Relaxed structures from a DFT study of the reaction Ti(NMe2)4 → Ti(NMe2)3* + NMe2* (dissociative adsorption) on bare Ti(0001)

They can include metastable forms and reference structures, such as a clean host or a free molecule. Learned potentials proposed many of the starting structures, and made any amorphous part.

A slab (C8H24N4Ti65, net moment 5.4 μB), relaxed in r2SCAN+rVV10 with the first 32 atoms held:
101
Lattice="11.7103 0 0 -5.8552 10.1414 0 0 0 25" pbc="T T F"
Ti 0 1.69 6
Ti 2.928 1.69 6
Ti 5.855 1.69 6
Ti 8.783 1.69 6
Ti -1.464 4.226 6
Ti 1.464 4.226 6
Ti 4.391 4.226 6
Ti 7.319 4.226 6
Ti -2.928 6.761 6
Ti 0 6.761 6
Ti 2.928 6.761 6
Ti 5.855 6.761 6
Ti -4.391 9.296 6
Ti -1.464 9.296 6
Ti 1.464 9.296 6
Ti 4.391 9.296 6
Ti 1.464 0.845 8.313
Ti 4.391 0.845 8.313
Ti 7.319 0.845 8.313
Ti 10.246 0.845 8.313
Ti 0 3.381 8.313
Ti 2.928 3.381 8.313
Ti 5.855 3.381 8.313
Ti 8.783 3.381 8.313
Ti -1.464 5.916 8.313
Ti 1.464 5.916 8.313
Ti 4.391 5.916 8.313
Ti 7.319 5.916 8.313
Ti -2.928 8.451 8.313
Ti 0 8.451 8.313
Ti 2.928 8.451 8.313
Ti 5.855 8.451 8.313
Ti 1.424 4.145 10.716
Ti 4.376 4.268 10.746
Ti 7.34 4.253 10.694
Ti 2.97 6.728 10.682
Ti -2.937 6.77 10.718
Ti 1.437 9.224 10.71
Ti -4.393 9.272 10.701
Ti 3.013 1.618 10.817
Ti -0.041 1.65 10.808
Ti 5.823 1.697 10.765
Ti 8.792 1.728 10.809
Ti -1.432 4.246 10.756
Ti 5.811 6.779 10.754
Ti -0.028 6.85 10.758
Ti -1.361 9.365 10.837
Ti 4.348 9.396 10.814
Ti 1.461 5.872 12.81
Ti 1.479 0.81 12.915
Ti 2.889 3.382 12.903
Ti 5.905 3.405 12.851
Ti 8.75 3.481 12.939
Ti -1.472 5.957 12.902
Ti 7.299 5.951 12.904
Ti 2.853 8.361 12.854
Ti -2.873 8.509 12.879
Ti 5.853 8.501 12.91
Ti 7.336 0.7 12.957
Ti -0.025 3.357 12.958
Ti 4.387 5.936 12.973
Ti 10.115 0.916 13.165
Ti 0.058 8.457 13.311
Ti 4.576 0.814 13.386
H 4.461 2.752 14.216
N 8.426 1.11 14.925
H 7.703 3.118 14.962
H 10.52 0.629 15.274
C 4.651 2.47 15.349
H 9.429 2.935 15.43
N 0.281 8.162 15.434
Ti 6.519 0.081 15.539
N 4.676 1.051 15.525
C 8.429 2.472 15.496
H 1.309 6.302 15.51
H 2.367 7.715 15.537
H 3.516 9.441 15.527
C 9.478 0.38 15.637
H 5.57 3.012 15.6
H -1.819 8.03 15.682
H 3.799 2.956 15.838
C 1.404 7.334 15.891
H 2.618 0.967 16.023
H -0.947 6.538 16.005
C -0.906 7.631 16.122
C 3.585 0.624 16.415
H -2.307 9.684 16.476
H 8.127 2.472 16.551
H 9.509 0.644 16.699
H 1.431 7.266 16.987
H -0.886 7.858 17.199
H 3.719 1.025 17.425
N 6.803 0.416 17.479
H 5.651 2.169 17.697
H 2.325 8.974 17.733
C 6.271 1.492 18.285
C 1.809 9.742 18.31
H 7.077 2.092 18.74
H 8.438 0.207 18.811
H 5.658 1.115 19.119
H 1.244 9.234 19.107

A slab (C8H24N4Ti65, net moment 2 μB), relaxed in r2SCAN+rVV10 with the first 32 atoms held:
101
Lattice="11.7103 0 0 -5.8552 10.1414 0 0 0 25" pbc="T T F"
Ti 0 1.69 6
Ti 2.928 1.69 6
Ti 5.855 1.69 6
Ti 8.783 1.69 6
Ti -1.464 4.226 6
Ti 1.464 4.226 6
Ti 4.391 4.226 6
Ti 7.319 4.226 6
Ti -2.928 6.761 6
Ti 0 6.761 6
Ti 2.928 6.761 6
Ti 5.855 6.761 6
Ti -4.391 9.296 6
Ti -1.464 9.296 6
Ti 1.464 9.296 6
Ti 4.391 9.296 6
Ti 1.464 0.845 8.313
Ti 4.391 0.845 8.313
Ti 7.319 0.845 8.313
Ti 10.246 0.845 8.313
Ti 0 3.381 8.313
Ti 2.928 3.381 8.313
Ti 5.855 3.381 8.313
Ti 8.783 3.381 8.313
Ti -1.464 5.916 8.313
Ti 1.464 5.916 8.313
Ti 4.391 5.916 8.313
Ti 7.319 5.916 8.313
Ti -2.928 8.451 8.313
Ti 0 8.451 8.313
Ti 2.928 8.451 8.313
Ti 5.855 8.451 8.313
Ti 0.033 1.686 10.709
Ti 2.899 1.685 10.706
Ti -2.918 6.793 10.711
Ti 5.848 6.791 10.71
Ti -1.489 9.27 10.71
Ti 4.41 9.27 10.711
Ti 5.898 1.715 10.804
Ti 8.731 1.718 10.809
Ti -1.55 4.171 10.777
Ti 4.476 4.179 10.777
Ti 7.322 4.176 10.807
Ti 1.467 4.273 10.771
Ti 0.042 6.731 10.768
Ti 2.884 6.742 10.772
Ti -4.391 9.296 10.759
Ti 1.465 9.395 10.777
Ti 4.409 0.85 12.849
Ti 10.229 0.858 12.845
Ti 1.47 0.848 12.938
Ti -0.018 3.362 12.889
Ti 2.951 3.356 12.89
Ti -1.491 5.904 12.886
Ti 4.42 5.914 12.887
Ti 7.321 5.897 12.853
Ti -2.926 8.445 12.948
Ti -0.008 8.47 12.883
Ti 2.932 8.482 12.896
Ti 5.852 8.452 12.943
Ti 1.467 5.913 13.029
Ti 7.302 0.887 13.328
Ti 5.907 3.351 13.326
Ti 8.738 3.366 13.332
N 5.545 3.59 15.438
N 7.294 0.464 15.477
H 4.178 1.968 15.496
H -0.462 3.435 15.501
N 9.127 3.523 15.479
H 6.347 5.557 15.471
H 2.512 8.776 15.522
H 9.383 0.079 15.636
H 10.453 1.852 15.568
H 4.591 5.473 15.635
H 5.183 0.32 15.707
H 3.438 3.559 15.667
Ti 7.325 2.525 15.811
H -1.681 5.421 15.776
H 8.267 5.444 15.776
H 0.18 8.92 15.766
C -1.331 2.887 15.91
C 4.32 2.953 15.941
C 5.537 4.978 15.918
C 2.572 9.796 15.943
C -2.579 4.862 16.088
C 0.24 9.982 16.057
H 4.315 2.84 17.032
H -1.219 2.908 17.003
H 5.63 5.051 17.008
H 2.564 9.678 17.036
H -2.574 4.797 17.186
H 0.263 10.03 17.156
H 8.94 1.555 17.62
N 7.131 2.649 17.761
C 8.262 1.973 18.369
H 5.423 3.691 18.419
C 6.292 3.171 18.811
H 7.941 1.137 19.011
H 8.859 2.655 18.995
H 5.929 2.367 19.472
H 6.844 3.879 19.451

A slab (C8H24N4Ti65, net moment 5.8 μB), relaxed in r2SCAN+rVV10 with the first 32 atoms held:
101
Lattice="11.7103 0 0 -5.8552 10.1414 0 0 0 25" pbc="T T F"
Ti 0 1.69 6
Ti 2.928 1.69 6
Ti 5.855 1.69 6
Ti 8.783 1.69 6
Ti -1.464 4.226 6
Ti 1.464 4.226 6
Ti 4.391 4.226 6
Ti 7.319 4.226 6
Ti -2.928 6.761 6
Ti 0 6.761 6
Ti 2.928 6.761 6
Ti 5.855 6.761 6
Ti -4.391 9.296 6
Ti -1.464 9.296 6
Ti 1.464 9.296 6
Ti 4.391 9.296 6
Ti 1.464 0.845 8.313
Ti 4.391 0.845 8.313
Ti 7.319 0.845 8.313
Ti 10.246 0.845 8.313
Ti 0 3.381 8.313
Ti 2.928 3.381 8.313
Ti 5.855 3.381 8.313
Ti 8.783 3.381 8.313
Ti -1.464 5.916 8.313
Ti 1.464 5.916 8.313
Ti 4.391 5.916 8.313
Ti 7.319 5.916 8.313
Ti -2.928 8.451 8.313
Ti 0 8.451 8.313
Ti 2.928 8.451 8.313
Ti 5.855 8.451 8.313
Ti -0.014 1.686 10.721
Ti -1.477 4.244 10.732
Ti -0.017 6.701 10.72
Ti -2.849 6.755 10.73
Ti 5.857 6.792 10.688
Ti 1.48 9.242 10.72
Ti -4.437 9.267 10.721
Ti -1.488 9.377 10.736
Ti 2.945 1.658 10.751
Ti 5.784 1.714 10.782
Ti 8.823 1.674 10.786
Ti 1.533 4.219 10.763
Ti 4.47 4.215 10.774
Ti 7.276 4.16 10.769
Ti 2.95 6.829 10.802
Ti 4.324 9.334 10.808
Ti 7.307 5.974 12.823
Ti -0.056 8.425 12.819
Ti 1.481 0.842 12.877
Ti 7.25 0.793 12.921
Ti 0.032 3.389 12.894
Ti 3.034 3.357 12.93
Ti 8.818 3.397 12.918
Ti 1.482 5.936 12.923
Ti 4.451 5.9 12.915
Ti 5.797 8.448 12.93
Ti -2.966 8.459 12.882
Ti 10.363 0.932 13.03
Ti -1.45 5.901 12.966
Ti 2.893 8.553 13.095
Ti 4.456 0.817 13.244
Ti 5.967 3.203 13.404
H 7.502 4.319 14.213
N 8.13 0.015 14.872
H 9.486 1.67 14.892
H 2.912 8.103 15.228
H 10.229 0.069 15.322
C 7.423 3.931 15.345
N 4.308 0.435 15.381
C 9.319 0.697 15.411
H -2.688 8.782 15.447
Ti 6.286 1.115 15.508
H 8.372 3.416 15.538
H 1.191 8.436 15.509
H -0.934 8.534 15.483
H 3.18 2.214 15.627
N 6.225 3.183 15.552
C 2.184 8.882 15.597
C -1.734 9.195 15.831
H 2.282 0.727 15.916
H 7.427 4.894 15.866
C 3.259 1.214 16.056
H 5.112 4.899 16.105
H 9.205 0.953 16.472
C 5.33 3.891 16.481
H 4.389 3.364 16.579
H 2.443 9.003 16.654
H -1.795 9.131 16.927
H 3.447 1.294 17.138
N 6.732 0.999 17.443
H 5.785 3.976 17.474
H 7.742 2.836 17.669
H 0.135 9.175 17.68
C 7.437 1.968 18.253
C 0.563 9.989 18.265
H 8.346 1.533 18.703
H 1.46 9.592 18.768
H 5.698 0.1 19.06
H 6.821 2.328 19.093

A slab (C8H24N4Ti65, net moment 1.9 μB), relaxed in r2SCAN+rVV10 with the first 32 atoms held:
101
Lattice="11.7103 0 0 -5.8552 10.1414 0 0 0 25" pbc="T T F"
Ti 0 1.69 6
Ti 2.928 1.69 6
Ti 5.855 1.69 6
Ti 8.783 1.69 6
Ti -1.464 4.226 6
Ti 1.464 4.226 6
Ti 4.391 4.226 6
Ti 7.319 4.226 6
Ti -2.928 6.761 6
Ti 0 6.761 6
Ti 2.928 6.761 6
Ti 5.855 6.761 6
Ti -4.391 9.296 6
Ti -1.464 9.296 6
Ti 1.464 9.296 6
Ti 4.391 9.296 6
Ti 1.464 0.845 8.313
Ti 4.391 0.845 8.313
Ti 7.319 0.845 8.313
Ti 10.246 0.845 8.313
Ti 0 3.38 8.313
Ti 2.928 3.38 8.313
Ti 5.855 3.38 8.313
Ti 8.783 3.38 8.313
Ti -1.464 5.916 8.313
Ti 1.464 5.916 8.313
Ti 4.391 5.916 8.313
Ti 7.319 5.916 8.313
Ti -2.928 8.451 8.313
Ti 0 8.451 8.313
Ti 2.928 8.451 8.313
Ti 5.855 8.451 8.313
Ti 4.382 4.253 10.708
Ti 7.331 4.261 10.708
Ti -2.951 6.735 10.709
Ti 2.948 6.738 10.711
Ti -4.422 9.288 10.711
Ti 4.422 9.293 10.71
Ti 3.009 1.64 10.777
Ti 5.855 1.64 10.805
Ti 8.694 1.642 10.776
Ti -0.004 1.737 10.772
Ti -1.418 4.202 10.766
Ti 1.423 4.202 10.772
Ti 5.857 6.761 10.759
Ti 0.002 6.862 10.776
Ti -1.418 9.319 10.807
Ti 1.416 9.328 10.81
Ti 5.864 3.365 12.849
Ti 2.908 8.464 12.848
Ti 1.479 0.821 12.888
Ti 10.219 0.828 12.892
Ti 2.959 3.374 12.889
Ti 8.761 3.378 12.883
Ti -1.468 5.943 12.886
Ti 1.468 5.944 12.89
Ti 4.391 5.912 12.94
Ti 7.323 5.918 12.948
Ti -2.908 8.456 12.851
Ti 5.848 8.456 12.942
Ti 0.001 3.379 13.029
Ti 4.441 0.816 13.325
Ti 7.274 0.836 13.33
Ti -0.009 8.496 13.333
N 4.058 1.022 15.44
H 9.758 1.02 15.523
N 7.636 1.05 15.48
H 4.796 3.01 15.495
H 1.161 6.286 15.513
N 0.031 8.083 15.482
H -3.113 9.496 15.471
H 1.951 0.923 15.643
H 2.137 7.763 15.588
H 3.148 9.564 15.641
H 3.045 2.87 15.653
H 6.722 2.958 15.706
Ti 5.864 0.002 15.814
H 8.483 2.976 15.765
H -1.171 6.36 15.782
H -2.066 7.878 15.763
C 2.848 0.343 15.922
C 8.9 0.464 15.945
C 4.005 2.404 15.936
C 1.201 7.312 15.923
C 7.589 2.402 16.058
C -1.134 7.419 16.086
H 2.834 0.222 17.012
H 8.999 0.53 17.038
H 4.091 2.467 17.028
H 1.227 7.204 17.016
H 7.558 2.36 17.157
H -1.084 7.456 17.184
H 1.653 9.219 17.63
N 5.664 0.11 17.765
H 3.912 1.08 18.417
C 0.957 9.609 18.377
C 4.796 0.587 18.812
H 7.381 0.165 19.012
H 0.659 8.758 19.011
H 5.314 1.307 19.466
H -1.399 9.903 19.459

A slab (C8H24N4Ti65, net moment 4.1 μB), relaxed in r2SCAN+rVV10 with the first 32 atoms held:
101
Lattice="11.7103 0 0 -5.8552 10.1414 0 0 0 25" pbc="T T F"
Ti 0 1.69 6
Ti 2.928 1.69 6
Ti 5.855 1.69 6
Ti 8.783 1.69 6
Ti -1.464 4.226 6
Ti 1.464 4.226 6
Ti 4.391 4.226 6
Ti 7.319 4.226 6
Ti -2.928 6.761 6
Ti 0 6.761 6
Ti 2.928 6.761 6
Ti 5.855 6.761 6
Ti -4.391 9.296 6
Ti -1.464 9.296 6
Ti 1.464 9.296 6
Ti 4.391 9.296 6
Ti 1.464 0.845 8.313
Ti 4.391 0.845 8.313
Ti 7.319 0.845 8.313
Ti 10.246 0.845 8.313
Ti 0 3.381 8.313
Ti 2.928 3.381 8.313
Ti 5.855 3.381 8.313
Ti 8.783 3.381 8.313
Ti -1.464 5.916 8.313
Ti 1.464 5.916 8.313
Ti 4.391 5.916 8.313
Ti 7.319 5.916 8.313
Ti -2.928 8.451 8.313
Ti 0 8.451 8.313
Ti 2.928 8.451 8.313
Ti 5.855 8.451 8.313
Ti -0.006 1.639 10.727
Ti 2.864 1.682 10.749
Ti 8.786 1.672 10.697
Ti 1.536 4.216 10.703
Ti 7.207 4.259 10.747
Ti 2.929 6.833 10.74
Ti 5.908 6.815 10.683
Ti -4.379 9.317 10.739
Ti -1.398 9.251 10.712
Ti 5.935 1.755 10.787
Ti 4.425 4.152 10.779
Ti -1.402 4.259 10.773
Ti -2.927 6.639 10.776
Ti -0.061 6.785 10.771
Ti 1.436 9.318 10.789
Ti 4.332 9.309 10.812
Ti 4.407 0.832 12.801
Ti 1.46 5.874 12.833
Ti 4.438 5.934 12.824
Ti -2.897 8.422 12.844
Ti 10.197 0.985 12.95
Ti 0.091 3.332 12.862
Ti 8.716 3.43 12.878
Ti 7.227 5.92 12.933
Ti 5.837 8.456 12.906
Ti 1.422 0.809 12.984
Ti 2.957 3.356 12.957
Ti 7.397 0.863 13.124
Ti -1.482 5.91 13.08
Ti 0.099 8.444 13.059
Ti 2.82 8.464 13.088
Ti 5.876 3.313 13.315
N 1.463 9.318 14.644
N -2.523 4.78 14.824
H -0.662 9.015 14.934
H 3.61 9.144 14.913
H -0.58 5.642 15.211
H 7.373 5.907 15.175
Ti 8.05 2.973 15.318
H -0.654 3.85 15.254
N 6.002 3.346 15.485
C -1.21 4.76 15.495
C 0.319 8.925 15.473
C 2.644 9.097 15.489
H 5.391 5.364 15.641
C 8.359 5.709 15.624
H 10.88 1.347 15.811
H 4.807 1.604 15.825
H -2.859 6.678 15.775
H 0.426 7.897 15.848
H 6.539 1.353 15.957
H 2.601 8.128 16.005
C 5.735 2.081 16.174
H 4.199 4.195 16.205
C 5.274 4.416 16.17
H 2.757 9.913 16.212
H 0.188 9.592 16.332
H -1.315 4.806 16.588
H 8.15 5.288 16.628
N 9.183 2.195 16.702
C 10.474 1.563 16.805
H 5.625 4.545 17.207
H -0.509 2.206 17.329
H 5.676 2.214 17.264
H 10.429 0.615 17.368
H 7.698 3.042 17.941
C 8.635 2.47 18.014
H 8.405 1.552 18.579
H 9.326 3.067 18.631

A slab (C8H24N4Ti65, net moment 4.3 μB), relaxed in r2SCAN+rVV10 with the first 32 atoms held:
101
Lattice="11.7103 0 0 -5.8552 10.1414 0 0 0 25" pbc="T T F"
Ti 0 1.69 6
Ti 2.928 1.69 6
Ti 5.855 1.69 6
Ti 8.783 1.69 6
Ti -1.464 4.226 6
Ti 1.464 4.226 6
Ti 4.391 4.226 6
Ti 7.319 4.226 6
Ti -2.928 6.761 6
Ti 0 6.761 6
Ti 2.928 6.761 6
Ti 5.855 6.761 6
Ti -4.391 9.296 6
Ti -1.464 9.296 6
Ti 1.464 9.296 6
Ti 4.391 9.296 6
Ti 1.464 0.845 8.313
Ti 4.391 0.845 8.313
Ti 7.319 0.845 8.313
Ti 10.246 0.845 8.313
Ti 0 3.381 8.313
Ti 2.928 3.381 8.313
Ti 5.855 3.381 8.313
Ti 8.783 3.381 8.313
Ti -1.464 5.916 8.313
Ti 1.464 5.916 8.313
Ti 4.391 5.916 8.313
Ti 7.319 5.916 8.313
Ti -2.928 8.451 8.313
Ti 0 8.451 8.313
Ti 2.928 8.451 8.313
Ti 5.855 8.451 8.313
Ti 2.92 1.636 10.702
Ti 8.759 1.636 10.656
Ti 1.463 4.159 10.746
Ti -1.36 4.272 10.731
Ti 7.222 4.25 10.713
Ti -2.9 6.65 10.735
Ti 2.908 6.791 10.744
Ti 5.903 6.83 10.708
Ti -1.406 9.296 10.718
Ti -0.011 1.784 10.764
Ti 5.938 1.77 10.814
Ti 4.435 4.167 10.797
Ti -0.069 6.81 10.757
Ti 4.342 9.234 10.776
Ti -4.492 9.337 10.752
Ti 1.439 9.335 10.792
Ti 4.429 0.896 12.844
Ti 10.234 0.87 12.849
Ti 8.819 3.382 12.781
Ti 1.431 5.86 12.837
Ti -2.949 8.437 12.786
Ti 1.447 0.893 12.936
Ti 2.938 3.317 12.906
Ti 4.421 5.939 12.853
Ti 7.274 5.879 12.892
Ti 0.066 8.441 13.04
Ti 5.81 8.444 12.979
Ti -1.483 5.862 13.079
Ti 2.787 8.437 13.069
Ti 7.42 0.877 13.164
Ti -0.066 3.457 13.151
Ti 6 3.385 13.362
N 1.4 9.299 14.605
N -1.655 4.199 14.821
H -0.756 9.167 14.828
H -2.484 6.188 14.971
H 3.51 8.998 14.979
H -0.358 2.519 15.103
Ti 8.257 2.927 15.284
H 0.449 4.145 15.262
C 0.2 9.102 15.422
C -0.487 3.565 15.465
N 6.273 3.593 15.504
C -1.819 5.479 15.534
C 2.516 8.957 15.496
H 6.881 5.625 15.627
H -0.85 5.967 15.717
H 5.342 1.722 15.783
H 2.392 7.958 15.936
H 0.22 8.132 15.939
H 5.176 5.35 15.991
C 6.185 4.928 16.105
H 10.544 0.618 16.217
H 0.091 9.895 16.168
C 5.379 2.703 16.259
H 4.355 3.1 16.275
H 2.605 9.711 16.279
H -0.592 3.486 16.548
H -2.322 5.351 16.504
N 9.055 1.973 16.803
C 10.136 1.074 17.123
H 6.41 4.906 17.186
H 5.708 2.578 17.303
H -0.749 1.596 17.636
H 9.82 0.266 17.802
H 7.82 3.396 17.758
C 8.572 2.631 18.002
H 9.382 3.138 18.556
H 8.089 1.933 18.704

A slab (C8H24N4Ti65, net moment 6.8 μB), relaxed in r2SCAN+rVV10 with the first 32 atoms held:
101
Lattice="11.7103 0 0 -5.8552 10.1414 0 0 0 25" pbc="T T F"
Ti 0 1.69 6
Ti 2.928 1.69 6
Ti 5.855 1.69 6
Ti 8.783 1.69 6
Ti -1.464 4.226 6
Ti 1.464 4.226 6
Ti 4.391 4.226 6
Ti 7.319 4.226 6
Ti -2.928 6.761 6
Ti 0 6.761 6
Ti 2.928 6.761 6
Ti 5.855 6.761 6
Ti -4.391 9.296 6
Ti -1.464 9.296 6
Ti 1.464 9.296 6
Ti 4.391 9.296 6
Ti 1.464 0.845 8.313
Ti 4.391 0.845 8.313
Ti 7.319 0.845 8.313
Ti 10.246 0.845 8.313
Ti 0 3.381 8.313
Ti 2.928 3.381 8.313
Ti 5.855 3.381 8.313
Ti 8.783 3.381 8.313
Ti -1.464 5.916 8.313
Ti 1.464 5.916 8.313
Ti 4.391 5.916 8.313
Ti 7.319 5.916 8.313
Ti -2.928 8.451 8.313
Ti 0 8.451 8.313
Ti 2.928 8.451 8.313
Ti 5.855 8.451 8.313
Ti -0.037 1.686 10.691
Ti -1.423 4.187 10.744
Ti 4.274 4.269 10.743
Ti 7.331 4.281 10.703
Ti 5.935 6.71 10.75
Ti -0.026 6.762 10.733
Ti 2.939 6.866 10.713
Ti -1.466 9.226 10.679
Ti -4.34 9.321 10.681
Ti 8.737 1.643 10.794
Ti 5.866 1.691 10.752
Ti 2.938 1.755 10.822
Ti 1.495 4.159 10.794
Ti -2.986 6.696 10.793
Ti 1.411 9.331 10.812
Ti 4.399 9.289 10.775
Ti 1.516 5.923 12.841
Ti 5.942 8.424 12.845
Ti 4.406 0.689 12.869
Ti 1.376 0.831 12.875
Ti 10.304 0.906 12.948
Ti 8.703 3.395 12.909
Ti 5.794 3.481 12.86
Ti -1.457 5.879 12.921
Ti 4.405 6.032 12.863
Ti -2.933 8.429 12.885
Ti -0.01 8.432 12.946
Ti 0.029 3.336 12.957
Ti 2.879 8.557 13.048
Ti 7.25 0.934 13.114
Ti 3.023 3.354 13.17
Ti 7.295 5.874 13.348
H 4.166 9.426 14.338
H 3.175 1.661 14.473
N 1.978 9.699 14.642
N 4.583 3.316 14.809
H 4.899 1.226 14.955
C 3.341 9.93 15.042
H 9.488 0.864 15.092
C 4.098 1.981 15.113
Ti 6.744 3.687 15.265
H 2.696 4.246 15.318
H 4.127 5.288 15.449
H 0.154 8.91 15.388
N 7.433 5.677 15.467
C 3.779 4.265 15.599
H -2.268 5.014 15.634
H 5.593 6.698 15.729
C 1.128 9.267 15.755
H 3.614 9.467 15.997
H 3.716 1.852 16.131
C -2.962 5.706 16.123
H -2.522 6.712 16.066
C 6.546 6.557 16.244
H 1.592 8.445 16.315
H 8.741 2.845 16.359
H 6.999 7.551 16.357
H 0.919 10.099 16.438
H 3.811 4.022 16.669
N 6.721 2.736 16.969
C 8.132 2.525 17.226
H -3.039 5.432 17.187
H 6.355 6.152 17.25
H 8.376 1.462 17.38
H 4.858 2.499 17.893
C 5.913 2.286 18.07
H 8.493 3.084 18.104
H 6.01 1.201 18.245
H 6.198 2.783 19.01

A slab (C8H24N4Ti65, net moment 8.3 μB), relaxed in r2SCAN+rVV10 with the first 32 atoms held:
101
Lattice="11.7103 0 0 -5.8552 10.1414 0 0 0 25" pbc="T T F"
Ti 0 1.69 6
Ti 2.928 1.69 6
Ti 5.855 1.69 6
Ti 8.783 1.69 6
Ti -1.464 4.226 6
Ti 1.464 4.226 6
Ti 4.391 4.226 6
Ti 7.319 4.226 6
Ti -2.928 6.761 6
Ti 0 6.761 6
Ti 2.928 6.761 6
Ti 5.855 6.761 6
Ti -4.391 9.296 6
Ti -1.464 9.296 6
Ti 1.464 9.296 6
Ti 4.391 9.296 6
Ti 1.464 0.845 8.313
Ti 4.391 0.845 8.313
Ti 7.319 0.845 8.313
Ti 10.246 0.845 8.313
Ti 0 3.38 8.313
Ti 2.928 3.38 8.313
Ti 5.855 3.38 8.313
Ti 8.783 3.38 8.313
Ti -1.464 5.916 8.313
Ti 1.464 5.916 8.313
Ti 4.391 5.916 8.313
Ti 7.319 5.916 8.313
Ti -2.928 8.451 8.313
Ti 0 8.451 8.313
Ti 2.928 8.451 8.313
Ti 5.855 8.451 8.313
Ti -2.862 6.817 10.63
Ti 0.046 1.647 10.747
Ti 5.795 1.689 10.714
Ti 8.872 1.776 10.715
Ti 7.391 4.109 10.655
Ti 1.457 4.17 10.681
Ti 5.723 6.8 10.67
Ti 3.014 1.625 10.787
Ti -1.532 4.231 10.809
Ti 4.396 4.354 10.757
Ti -0.014 6.745 10.781
Ti 2.986 6.791 10.811
Ti -4.405 9.218 10.754
Ti 1.421 9.243 10.786
Ti -1.436 9.285 10.831
Ti 4.292 9.383 10.841
Ti 7.269 5.943 12.592
Ti 5.867 3.481 12.802
Ti 1.511 0.798 12.929
Ti 7.431 0.972 12.92
Ti -0.014 3.387 12.9
Ti 2.971 3.362 12.874
Ti 1.511 5.815 12.864
Ti 5.81 8.42 12.934
Ti 4.564 0.785 13.047
Ti 10.248 1.018 13.007
Ti -1.576 5.939 12.952
Ti -2.959 8.409 12.962
Ti 0.085 8.366 13.146
Ti 2.761 8.476 13.099
Ti 8.654 3.589 13.444
Ti 4.522 5.911 13.385
H 1.484 7.271 14.027
H 8.779 1.763 14.062
N 6.031 0.051 14.362
C 1.44 9.568 14.41
Ti 7.093 5.738 15.177
H 1.801 9.383 15.431
H 4.407 0.81 15.501
N 8.336 4.063 15.523
N 4.977 5.774 15.473
H -3.17 8.854 15.475
H 4.703 3.672 15.612
C 5.373 0.298 15.653
H 6.688 2.786 15.785
H -1.602 5.207 15.755
H 4.944 7.868 15.822
C 4.433 4.586 16.15
H 3.399 7.042 16.127
H -1.438 3.496 16.198
C -2.114 4.362 16.222
H 3.335 4.624 16.186
C 4.492 6.954 16.212
H -0.684 9.493 16.16
H 5.994 0.927 16.295
C 7.62 3.042 16.293
N -3.976 7.12 16.328
H 8.21 2.12 16.371
C -3.401 8.426 16.458
H -2.471 8.398 17.048
H -4.088 9.128 16.958
H 4.795 4.509 17.188
H 7.391 3.38 17.318
H -2.296 4.614 17.276
H 4.731 6.877 17.281
H 6.972 5.559 17.544
C 7.452 6.55 17.633
H -3.346 6.402 18.229
H 6.763 7.176 18.217
